Calculated properties

With r2SCAN on HSE06 geometries, we obtain for Cu on the Hf site in monoclinic HfO<sub>2</sub> (charge 0, spin 1/2, about C1 symmetry, nucleus: O with 1 Cu at 1.86 Å and 2 Hf at 2.13 to 2.17 Å, 2.77 Å from the atom with the most spin) (remark: a lower, rearranged state exists; in a test radical the isotropic part was over 25% off the all-electron value) an isotropic ¹⁷O hyperfine constant A<sub>iso</sub> of -8.13 MHz and an anisotropic ¹⁷O hyperfine coupling constant b (A∥ = a + 2b) of -5.21 MHz.
With PBEsol on HSE06 geometries, we obtain for the complex formed by F in an interstitial position and H in an interstitial position in monoclinic ZrO<sub>2</sub> (space group P2<sub>1</sub>/c, no. 14) (charge +1, spin 1/2, about C1 symmetry, nucleus: O with 1 F at 2.14 Å, 3 Zr at 2.19 to 2.23 Å and 1 O at 2.25 Å, with the most spin) an isotropic ¹⁷O hyperfine constant A<sub>iso</sub> of -40.7 MHz, an anisotropic ¹⁷O hyperfine coupling constant b (A∥ = a + 2b) of -94.0 MHz, a ¹⁷O NQCC of -8.86 MHz and a N↑ − N↓ in the atom's Voronoi cell of 0.598 electrons.
Calculations on Ge on Al's site next to interstitial H in α-Al2O3 (space group R-3c) (charge +1, spin 1/2, about C1 symmetry, nucleus: O with 3 Al at 1.84 to 1.96 Å and 1 Ge at 1.94 Å, 1.94 Å from the atom with the most spin) with r2SCAN on HSE06 geometries (remark: this charge is never the stable one; in a test radical the isotropic part was over 25% off the all-electron value) yield an isotropic ¹⁷O hyperfine constant A<sub>iso</sub> of -145 MHz and an anisotropic ¹⁷O hyperfine coupling constant b (A∥ = a + 2b) of -20.6 MHz.
Calculations on the complex formed by Mg on the Zn site and antisite Zn on the Ga sublattice in indium gallium zinc oxide (InGaZnO<sub>4</sub>) (space group P2/m, no. 10) (Ga and Zn ordered in rows, charge 0, spin 1/2, about C1 symmetry, nucleus: O with 3 Zn at 1.98 to 1.99 Å and 1 Ga at 2.00 Å, 2.63 Å from the atom with the most spin) with r2SCAN on HSE06 geometries (remark: in a test radical the isotropic part was over 25% off the all-electron value) yield an isotropic ¹⁷O hyperfine constant A<sub>iso</sub> of -10.0 MHz and an anisotropic ¹⁷O hyperfine coupling constant b (A∥ = a + 2b) of -14.8 MHz.
With r2SCAN on HSE06 geometries, we obtain for P on the O site in alpha-quartz SiO<sub>2</sub> (space group P3<sub>2</sub>21, no. 154) (charge 0, spin 1/2, about C1 symmetry, nucleus: O with 2 Si at 1.62 Å, 2.99 Å from the atom with the most spin) (remark: in a test radical the isotropic part was over 25% off the all-electron value) an isotropic ¹⁷O hyperfine constant A<sub>iso</sub> of -4.42 MHz and an anisotropic ¹⁷O hyperfine coupling constant b (A∥ = a + 2b) of -3.93 MHz.
With DD-PBE0 on HSE06 geometries, we obtain for Cu on the Ti site in anatase TiO<sub>2</sub> (space group I4<sub>1</sub>/amd, no. 141) (charge +1, spin 2, about Cs symmetry, nucleus: O with 2 Ti at 1.89 to 1.96 Å and 1 Cu at 1.95 Å, 1.95 Å from the atom with the most spin, mean of 2 alike) (remark: a lower, rearranged state exists) an isotropic ¹⁷O hyperfine constant A<sub>iso</sub> of -18.6 MHz, an anisotropic ¹⁷O hyperfine coupling constant b (A∥ = a + 2b) of -5.81 MHz, a ¹⁷O NQCC of -3.97 MHz and a N↑ − N↓ in the atom's Voronoi cell of 0.160 electrons.
With DD-PBE0 on HSE06 geometries, we obtain for C on the O site in ordered Hf<sub>0.5</sub>Zr<sub>0.5</sub>O<sub>2</sub> (space group Pc, no. 7) (polar orthorhombic phase, Hf and Zr in alternate (001) planes, charge +1, spin 1/2, on the O site with 2 Hf and 2 Zr at a mean 2.19 Å, about C1 symmetry, nucleus: O with 2 Zr at 2.04 to 2.27 Å and 1 Hf at 2.08 Å, 2.57 Å from the atom with the most spin) (remark: this charge is never the stable one) an isotropic ¹⁷O hyperfine constant A<sub>iso</sub> of -18.8 MHz, an anisotropic ¹⁷O hyperfine coupling constant b (A∥ = a + 2b) of -6.17 MHz, a ¹⁷O NQCC of 1.71 MHz and a N↑ − N↓ in the atom's Voronoi cell of 0.041 electrons.
With DD-PBE0 on HSE06 geometries, we obtain for Mn on Zn's site in wurtzite ZnO (space group P63mc) (charge +1, spin 2, about Cs symmetry, nucleus: O with 1 Mn at 1.94 Å and 3 Zn at 2.00 to 2.02 Å, 1.94 Å from the atom with the most spin) an isotropic ¹⁷O hyperfine constant A<sub>iso</sub> of -10.0 MHz, an anisotropic ¹⁷O hyperfine coupling constant b (A∥ = a + 2b) of 1.87 MHz, a ¹⁷O NQCC of -1.18 MHz and a N↑ − N↓ in the atom's Voronoi cell of 0.077 electrons.
Calculations on a vacancy on the N sublattice in Si<sub>2</sub>N<sub>2</sub>O (space group Cmc2<sub>1</sub>, no. 36) (charge 0, spin 1/2, about C1 symmetry, nucleus: O with 2 Si at 1.62 to 1.63 Å, 1.62 Å from the atom with the most spin) with PBEsol on HSE06 geometries (remark: a lower, rearranged state exists; the state is in doubt) yield an isotropic ¹⁷O hyperfine constant A<sub>iso</sub> of -41.3 MHz, an anisotropic ¹⁷O hyperfine coupling constant b (A∥ = a + 2b) of -9.96 MHz, a ¹⁷O NQCC of -4.65 MHz and a N↑ − N↓ in the atom's Voronoi cell of 0.065 electrons.
With hybrid DFT (HSE06), we obtain for interstitial F next to interstitial O in diamond cubic Si (space group Fd-3m) (charge 0, spin 1/2, about Cs symmetry, nucleus: O with 2 Si at 1.61 to 1.65 Å, part of the defect, 3.42 Å from the atom with the most spin) (remark: this charge is never the stable one) an isotropic ¹⁷O hyperfine constant A<sub>iso</sub> of -2.90 MHz, an anisotropic ¹⁷O hyperfine coupling constant b (A∥ = a + 2b) of -0.45 MHz, a ¹⁷O NQCC of -4.33 MHz, an EFG asymmetry parameter η of 0.72, a N↑ − N↓ in the atom's Voronoi cell of 0.006 electrons and a p-projected spin magnetization within the atom's PAW sphere of 0.002 electrons.
Calculations on a vacancy of Ge next to interstitial H in rutile GeO2 (space group P42/mnm) (charge -2, spin 1/2, about Cs symmetry, nucleus: O with 2 Ge at 1.78 Å, 2.79 Å from the atom with the most spin, mean of 2 alike) with DD-PBE0 on HSE06 geometries yield an isotropic ¹⁷O hyperfine constant A<sub>iso</sub> of -6.10 MHz, an anisotropic ¹⁷O hyperfine coupling constant b (A∥ = a + 2b) of -3.03 MHz and a N↑ − N↓ in the atom's Voronoi cell of 0.016 electrons.
Calculations on C on the O site in rutile SnO<sub>2</sub> (charge -1, spin 1/2, about C2v symmetry, nucleus: O with 3 Sn at 1.99 to 2.12 Å, 2.72 Å from the atom with the most spin) with DD-PBE0 on HSE06 geometries yield an isotropic ¹⁷O hyperfine constant A<sub>iso</sub> of 7.29 MHz, an anisotropic ¹⁷O hyperfine coupling constant b (A∥ = a + 2b) of -1.38 MHz, a ¹⁷O NQCC of 5.81 MHz and a N↑ − N↓ in the atom's Voronoi cell of 0.002 electrons.
With hybrid DFT (HSE06), we obtain for the complex formed by H in an interstitial position and H in an interstitial position in hafnon (HfSiO<sub>4</sub>) (charge -1, spin 1/2, about C2 symmetry, nucleus: O with 1 Si at 1.74 Å and 2 Hf at 2.10 to 2.11 Å, 2.1 Å from the atom with the most spin, mean of 2 alike) (remark: this charge is never the stable one) an isotropic ¹⁷O hyperfine constant A<sub>iso</sub> of 2.21 MHz, an anisotropic ¹⁷O hyperfine coupling constant b (A∥ = a + 2b) of -5.53 MHz, a ¹⁷O NQCC of 2.86 MHz, an EFG asymmetry parameter η of 0.63, a N↑ − N↓ in the atom's Voronoi cell of 0.029 electrons and a p-projected spin magnetization within the atom's PAW sphere of 0.021 electrons.